DFT results

At the RPBE on rescaled r2SCAN geometries level, a self-supporting film (orientation (110), thickness 1.87 nm) of TaN (Fm-3m) (12-atomic-layer film with current flowing along [001] at 300 K) (remark: not checked against measurements) shows a G_ball/W (ΔE_F = -0.2 eV) of 17.1 G₀/nm, a G_ball/W (ΔE_F = -0.1 eV) of 16.2 G₀/nm, a G_ball/W (ΔE_F = +0.1 eV) of 14.8 G₀/nm and a G_ball/W (ΔE_F = +0.2 eV) of 13.8 G₀/nm.
According to PBEsol on rescaled r2SCAN geometries, a self-supporting film (orientation (111), thickness 0.43 nm) of RhAl (Pm-3m) (5 atomic layers, Al-terminated on both sides, T = 300 K, transport along [10-1]) (remark: not checked against measurements) has a G_ball/W (ΔE_F = -0.2 eV) of 6.06 G₀/nm, a G_ball/W (ΔE_F = -0.1 eV) of 4.45 G₀/nm, a G_ball/W (ΔE_F = +0.1 eV) of 4.06 G₀/nm and a G_ball/W (ΔE_F = +0.2 eV) of 3.18 G₀/nm.
At the PBEsol on rescaled r2SCAN geometries level, a self-supporting film (orientation (112), thickness 2.97 nm) of Al₃Ti (I4/mmm) (TiAl3-type structure, 13 atomic layers, 300 K, conduction along [11-1]) (remark: not checked against measurements; functionals differ widely on its moments) shows a ballistic conductance per unit width G/W of 13.9 G₀/nm, a ballistic conductance per unit cross-sectional area of 0.363 ×10¹⁵ S/m², a ratio of ballistic conductance per cross-sectional area to that of the bulk of 0.706 and a conductivity ratio σ/σ_bulk assuming equal, constant relaxation times of 0.467.
According to RPBE on rescaled r2SCAN geometries, a self-supporting film (orientation (100), thickness 1.1 nm) of CuAl₂ (I4/mcm) (atomic layers: 11, termination: Al on both faces, as-cut spacing to next Al layer: 1.09 Å, adsorbate: ordered O on top face, coverage: 3.5 atoms/nm², temperature: 300 K, transport direction: [001]) (remark: not checked against measurements; partly reconstructed from the ideal cut) has a ballistic conductance per unit width G/W of 7.43 G₀/nm, a ballistic conductance per unit cross-sectional area of 0.514 ×10¹⁵ S/m², a ratio of ballistic conductance per cross-sectional area to that of the bulk of 0.455, a conductivity ratio σ/σ_bulk assuming equal, constant relaxation times of 0.278 and a ballistic conductance ratio G/G_clean (same crystallographic direction) of 0.514.
At the RPBE on rescaled r2SCAN geometries level, a free-standing 0.65 nm thick (110) film of Ru2Al3 (I4/mmm) (3 atomic layers, 300 K, current along [1-1-1]) (remark: not checked against measurements) shows a ballistic conductance per unit width G/W of 4.60 G₀/nm, a ballistic conductance per unit cross-sectional area of 0.539 ×10¹⁵ S/m², a ratio of ballistic conductance per cross-sectional area to that of the bulk of 1.68 and a conductivity ratio σ/σ_bulk assuming equal, constant relaxation times of 1.54.
According to PBEsol on rescaled r2SCAN geometries, a self-supporting film (orientation (111), thickness 2.97 nm) of OsSi (Pm-3m) (35 atomic layers, Si-terminated on both sides, T = 300 K, transport along [10-1]) (remark: not checked against measurements) has a ballistic conductance per unit width G/W of 14.8 G₀/nm, a ballistic conductance per unit cross-sectional area of 0.385 ×10¹⁵ S/m², a ratio of ballistic conductance per cross-sectional area to that of the bulk of 0.819 and a conductivity ratio σ/σ_bulk assuming equal, constant relaxation times of 0.556.
According to RPBE on rescaled r2SCAN geometries, a self-supporting film (orientation (110), thickness 1.27 nm) of Al₃Zr (I4/mmm) (D0₂₃-type film of 9 atomic planes, Al termination on both sides, T = 300 K, I ∥ [1-1-1]) (remark: not checked against measurements) has a ballistic conductance per unit width G/W of 4.85 G₀/nm, a ballistic conductance per unit cross-sectional area of 0.292 ×10¹⁵ S/m², a ratio of ballistic conductance per cross-sectional area to that of the bulk of 0.958 and a conductivity ratio σ/σ_bulk assuming equal, constant relaxation times of 0.843.
According to PBEsol on rescaled r2SCAN geometries, a free-standing 0.87 nm thick (111) film of TiSi2 (Fddd) (with a the shortest axis and c the longest, 14 atomic layers, both faces Si-terminated and cut 0.28 Å above the next Si layer, with 4.4 N atoms/nm² adsorbed in an ordered layer on the top face, 300 K, current along [1-10]) (remark: not checked against measurements) has a ballistic conductance per unit width G/W of 4.78 G₀/nm, a ballistic conductance per unit cross-sectional area of 0.429 ×10¹⁵ S/m², a ratio of ballistic conductance per cross-sectional area to that of the bulk of 0.687 and a conductivity ratio σ/σ_bulk assuming equal, constant relaxation times of 0.327.